DFT results

When an ordered monolayer of the phosphonic acid C6H7O3P (R-PO(OH)2 → RPO3H* + ½ H2, R = phenyl) on pristine Cu(110) is calculated with rev-vdW-DF2 (remark: not checked against measurements; a thicker slab binds a little more weakly; a small difference, which magnifies errors; at one density or more, a proton has passed between the heads, so the equation gives their average form), the differential reaction energy per molecule from 3.72 to 4.46 molecules/nm² (negative = favorable) is -1.4 eV.
We ran DD-PBE0 on HSE06 geometries on the C–Sn complex (C_O–Sn_Hf) in monoclinic HfO2 (space group P21/c, #14) (charge +1, spin 1/2, on the O site with 3 Hf at a mean 2.08 Å, about C1 symmetry, nucleus: O with 4 Hf at 2.11 to 2.25 Å, 2.7 Å from the atom with the most spin) (remark: this charge is never the stable one) and found that its ¹⁷O hyperfine coupling (Axx + Ayy + Azz)/3 is -9.50 MHz, its axial component of the ¹⁷O hyperfine tensor, (A∥ − A_iso)/2 is -2.95 MHz, its oxygen-17 quadrupole coupling constant (QCC) is -0.79 MHz and its spin density integrated over the atom's Voronoi cell is 0.020 electrons.
We ran DD-RSH-CAM on interstitial Ni in rhombohedral BaTiO3 (space group R3m) (remark: a lower state may be missing; less sure for a partly filled d or f shell; this method missed its lab check) and found that its (+1/0) level relative to the valence band maximum is 3.99 eV and its (+1/0) level's depth below the conduction band minimum is 1.20 eV.
When I* on Si-terminated tetragonal WSi2(112) pre-covered with 6.4 I nm⁻² (slab cell with a surface area of 1.24 nm²) is calculated with r²SCAN+rVV10//rev-vdW-DF2 (remark: the same calculation in rev-vdW-DF2 missed its lab check on clean surfaces; the surface itself rearranges), the binding energy to the surface (negative if bound) is -2.12 eV and the shift in adsorption energy vs. the clean surface (positive if weaker) is 0.72 eV.
When the transition state for the gas-phase ligand-exchange reaction GaH2F + SiH4 → GaH3 + SiH3F (singlet pathway) is calculated with ωB97X-D3(BJ), the d(Si–F) of the forming bond is 1.84 angstrom and the MBO(Si···F) for the bond being formed is 0.58.
When a Si dangling bond (backed by three Si, a centre of the Pb family) with added OH near the interface of SiO2/Si(001) (model 3) (0.9 Å from interface 1 on the Si side) is calculated with HSE (remark: one site in one model; the passivant also bonds to other atoms; its rebonding leaves an atom further out short of a bond; its depth differs with its charge; this method missed its lab check), the Fermi-contact term A_iso for Si-29, atom of highest spin density, q = +1 is -300.5 MHz.
We ran PBEsol with a finer k-mesh on r²SCAN+rVV10 geometries on the Mo(111)/wz-Al0.86B0.14N(0001)/Mo(111) heterostructure under short-circuit conditions (8-cation-plane alloy film, zigzag-chain minority-cation order, Mo (bcc) strained to match, abrupt contacts, single-domain state) (remark: the same calculation in r2SCAN+rVV10 missed its lab check; includes any change in the interface's bonding) and found that its electron barrier change ΔΦn upon polarization switching (away from the electrode minus toward it) is 0.70 eV.
We ran r²SCAN+rVV10//rev-vdW-DF2 on the reaction Ru(C2H5)Cp(CO)2* → Ru(C2H5)(CO)2* + (Cp)* on Ru(10-15) precovered with 4.1 C2H5 per nm² (slab cell with a surface area of 1.69 nm²) (remark: the same calculation in rev-vdW-DF2 missed its lab check on clean surfaces' barriers; the barrier may be far too high, as the path may not begin at the reactant's lowest pose; the saddle has no imaginary mode on a rigid slab; any barrier to entering the layer is left out; DFT didn't follow the whole path) and found that its ETS relative to the gas-phase reactant is -1.29 eV.